Compound, Case, Theory, Remark, Indium-115 isotropic HFC constant [MHz], ¹¹⁵In dipolar hyperfine coupling T (A∥ = A_iso + 2T) [MHz]
bixbyite In₂O₃, "Al_In–Mo_In pair, charge +2, spin 1/2, on the In site with 6 O at a mean 2.18 Å and the In site with 6 O at a mean 2.19 Å, about C1 symmetry, nucleus: In with 6 O at 2.15 to 2.42 Å, 3.43 Å from the atom with the most spin", HSE06, "rough, as it's sensitive to the k-mesh; the isotropic part lacks core polarization", 45.5, 0.91